## α″-Fe8N
r2SCAN meta-GGA results
remark: metallic, and in good metals electrons carry most of the heat
electronic thermal conductivity at 300 K from the Wiedemann–Franz law (PBEsol): 24 W m-1 K-1
bulk/shear modulus ratio: 2.32
P-wave velocity VP: 6.38 km/s
vt: 3.34 km/s
mean sound velocity vm: 3.73 km/s
Debye temperature TD: 496 K
lower limit of lattice thermal conductivity: 1.4 W m-1 K-1

## MgY4 (R-3m)
r2SCAN meta-GGA results
real part of the dielectric function at 633 nm: -4.7
imaginary relative permittivity (2nk) at 633 nm: 19

## PtMg11Sr (C2/m)
r2SCAN meta-GGA results
B0: 43 GPa

## MoRb2Se4 (Pnma)
r2SCAN+rVV10 results
Rb 4p orbital occupancy per atom: 6.0
centre of gravity of the occupied Rb 4p states with respect to the top of the valence band: -10.44 eV
Mo 4d orbital occupancy per atom: 5.0
Se 4p orbital occupancy per atom: 4.6
centre of gravity of the occupied Se 4p states with respect to the top of the valence band: -1.88 eV